First-principles data

crystal, case, method, remark, result
Ru(cyclo[CH2CHCHCHCHCH]) adsorbed on Ru/Si-terminated CsCl-type RuSi(110), -, optB88-vdW//rev-vdW-DF2, the same calculation in rev-vdW-DF2 missed its lab check, "formation energy relative to Ru(s), CH₄(g) and H₂(g) 6.12 eV"
unimolecular decomposition GeH₂FCl⁻ → F + GeH₂Cl⁻ in vacuum, -, ωB97M-V//ωB97X-D3(BJ), not checked against measurements, dissociation energy at 0 K 3.66 eV
zb-GaN:In with In on 25% of cation sites, "fully relaxed, single Ga₃₆In₁₂N₄₈ SQS", r2SCAN+rVV10, -, effective coordination number of Ga 4.0; average bond length of Ga 1.957 angstrom; effective coordination number of In 4.0; average bond length of In 2.126 angstrom; effective coordination number of N 3.8; average bond length of N 1.984 angstrom
the reaction SiCl3F* → SiCl2F* + Cl* on Si-terminated MnP-type RhSi(011) (axes b < a < c), -, harmonic transition-state theory on rev-vdW-DF2, this method missed its lab check on barriers; further bonds break past the saddle, "log10 of the forward rate coefficient in s⁻¹ at 200 °C 3.7; log10 of the forward rate coefficient in s⁻¹ at 300 °C 5.2; log10 of the forward rate coefficient in s⁻¹ at 400 °C 6.3; log10 of the reverse rate constant in s⁻¹ at 300 °C, per site at unit coverages -6.1; log10 of the reactive uptake coefficient per gas-surface collision at T = 300 °C -7.6"
gas-phase dissociative electron attachment e⁻ + BCl2(acac) → BCl2⁻ + acac, acac: acetylacetonato, ωB97M-V//ωB97X-D3(BJ), not checked against measurements, 0 K thermochemical threshold energy 4.41 eV
hydrogen segregated at the Ru(0001)∥TiN(001) coincidence interface, "solute coverage 1 atom per 1.01 nm², 16:11 coincidence cell, 4.3° rotation, TiN strained 3.1% and -0.2%", r²SCAN, "not checked against measurements; an idealized interface, with no sites tried inside the TiN", "fracture-surface segregation energy of an interstitial solute relative to bulk Ru, solute on the Ru side (negative if bound) -0.96 eV"
bare a-HfO₂, "etch step *OH + *OH → *O + H2O(g) (H2O forming from OH and a neighbouring OH; once the site has reacted with 2 HCl), surface area of 1.19 nm² per cell", RPBE//r2SCAN+rVV10, not checked against measurements; one patch of a glass that a learned potential made; the initial surface may have a lower form, reaction energy with the separated products as the final state 1.31 eV; ΔE_rxn before desorption of the products 0.85 eV
β-Ga₂O₃, "P_O center, O site (CN = 3, 2 tetrahedral Ga neighbors), Q = +1, P off-site after relaxation, w/o free-carrier scattering, defect conc. 1E20/cm3", r2SCAN + T-matrix and Boltzmann transport, this method missed its lab check on dopants that give free carriers; the defect's scattering is probably a little low; the longest shear waves are probably too slow, ⟨τ_ph-def⁻¹⟩ at 1 THz 0.31 ns⁻¹